Simulation summary

Crystal  Space group  Theory  V/N [A^3/atom]
yttrium scandium aluminum nitride (YSc2AlN4)  Pmmm, #47  PET-OMAD-S (machine-learned potential)  11.3